Calculated properties

At the LAK on r2SCAN geometries level, diamond-cubic Si (Fd-3m) with 3.12% of its atoms replaced by Te (1.5×10²¹ cm⁻³) (periodically repeated neutral dopants, lattice constants fixed at the undoped r2SCAN values, no SOC) (remark: not checked against measurements) shows an rms electron–defect scattering matrix element of the dopant multiplied by supercell volume Ω, for q = 1.15 Å⁻¹ at 0.13 eV from the conduction band edge of 77 eV Å³.
According to r2SCAN+rVV10, Si(nPr)Cl3 adsorbed on amorphous SiO2 with 4.1 F per nm² (undissociated, 0.69 molecules/nm²) (remark: one small patch, and a learned potential made the glass; the surface is metastable, as it has a lower form) has a shortest nonbonded Cl···Si distance between adsorbate Cl and surface Si of 3.61 Å.
At the rev-vdW-DF2 level, the reaction 3 RhCl(PF3)2(g) + 11/2 SiH4(g) → Rh3Si4(s) + 6 PF3(g) + 3/2 SiCl2(g) + 11 H2(g) (remark: this method missed its lab check, putting depositions too far uphill) shows a reaction energy (electronic) of -6.29 eV, a reaction free energy at 200 °C with each gas at 1 bar of -12.78 eV, a reaction free energy at 300 °C with each gas at 1 bar of -13.98 eV and a reaction free energy at 400 °C with each gas at 1 bar of -15.19 eV.
According to r²SCAN, a Va_O-B_Mg pair in rock-salt MgO (charge +3, Cs symmetry, local vibrational mode: the 4th highest of 4) has a proportion of the vibrational mode's kinetic energy localised on the boron of the defect of 0.59, a mode kinetic energy fraction on O at 1.40 Å from the defect's B of 0.08, a fraction of the mode's kinetic energy on an O atom 1.41 Å from the defect's B (larger fraction of 2 such atoms) of 0.07, a fractional contribution to the mode's kinetic energy from the smaller contributor of 2 oxygen atoms 1.41 Å from the defect's boron of 0.07 and a displacement angle θ relative to ⟨111⟩ (defect B) of 3 degrees.
At the LAK on r2SCAN geometries level, an In atom (neighbours O at 2.15, 2.16, 2.16, 2.28 and 2.35 Å; H at 1.93 Å; nearest metal Ga at 3.14 Å; 1.93 Å from the defect) at an O vacancy holding two H (charge +2; as one H on metal and a hydroxyl; the missing O was bonded to 4 In; nearest metals In at 2.1 Å, In at 2.3 Å, In at 2.6 Å, In at 2.6 Å and In at 3.3 Å) in amorphous In-Ga-Zn oxide (In:Ga:Zn = 4:2:3) (remark: such values missed their lab check, which had only other elements; a learned potential made the glass) shows a C_Q(¹¹⁵In) of 191 MHz and a quadrupolar asymmetry parameter ηQ of 0.87.
At the harmonic transition-state theory on rev-vdW-DF2 level, the reaction Co(tmeda)Cl* → Co(tmeda)* + Cl* on Al/Co-terminated CoAl(110) (tmeda: tetramethylethylenediamine) (remark: this method missed its lab check on barriers; the program warned about an electronic state) shows a decadic logarithm of the forward rate coefficient in s⁻¹ at 200 °C of 12.3, a decadic logarithm of the forward rate coefficient in s⁻¹ at 300 °C of 12.4, a decadic logarithm of the forward rate coefficient in s⁻¹ at 400 °C of 12.5 and a log10 of the reverse reaction rate per site in s⁻¹ at unit coverages and 300 °C of 5.7.
According to r2SCAN+rVV10, the etch step (*Si)2(*SiH)SiH + H(g) → (*Si)(*SiH)SiH2 + *Si• (H• breaking the Si-Si back bond) on Si(100)-(2×1), with one H on each dimer atom (1.18 nm² cell) (remark: not checked against measurements) has a reaction energy from the separated reactants to the product of -0.99 eV.
According to r2SCAN+rVV10//rev-vdW-DF2, the surface reaction C2H6* → C2H5* + H* on the Si-terminated IrSi(011) surface (axes b < a < c) (remark: the same calculation in rev-vdW-DF2 missed its lab check) has an Ea from the adsorbed reactant of 0.86 eV and an apparent activation barrier, referenced to the gas-phase reactant of 0.56 eV.
According to r2SCAN ΔSCF, an O atom (neighbours Zn at 1.94 Å (which has 5 O), Zn at 2.00 Å (4 O), In at 2.06 Å (5 O), Zn at 2.20 Å (6 O); 3.27 Å from the defect) at an O vacancy holding one H (charge -1; as H on metal; the missing O was bonded to 3 In and 1 Ga; nearest metals In at 2.1 Å, In at 2.3 Å, Ga at 2.4 Å, In at 2.6 Å and Ga at 3.7 Å) in non-crystalline InGaZnO4 (remark: not checked against measurements; a learned potential made the glass; metals trap two of the electrons, and in HSE06 such forms are almost never as stable as charge +1; without the cell's charged background, about 0.2 eV higher per unit of positive charge) has an O 1s XPS binding energy shift vs. the mean over O atoms in the defect-free film of -0.87 eV.
According to ωB97M-V//ωB97X-D3(BJ), the gas-phase dissociation InMe2(iPr)⁻ → InMe2 + iPr⁻ (remark: not checked against measurements) has an energy of dissociation at 0 K of 2.90 eV.
At the PBEsol ΔSCF on r2SCAN geometries level, a Va_Zr-F_O pair in baddeleyite (ZrO2) (charge -3, on the O site with 3 Zr at 2.05 to 2.16 Å, atom: Zr with 6 O at 2.06 to 2.25 Å and 1 F at 2.18 Å, 2.2 Å from the defect) (remark: such values missed their lab check, which had only other elements) shows a ΔEB(Zr 3d) relative to the perfect crystal of -0.34 eV.
According to scalar-relativistic CCSD(T), a single gas-phase pair of neutral F and Ge atoms (most stable electronic state found, E = 0 for the dissociated atoms) (remark: not checked against measurements) has an interaction potential at an internuclear distance of 0.45 Å of 784.0 eV, an interaction potential at an internuclear distance of 0.5 Å of 573.0 eV, an interaction potential at an internuclear distance of 0.6 Å of 325.3 eV, an interaction potential at an internuclear distance of 0.7 Å of 196.1 eV, an interaction potential at an internuclear distance of 0.8 Å of 118.0 eV and an interaction potential at an internuclear distance of 0.9 Å of 67.39 eV.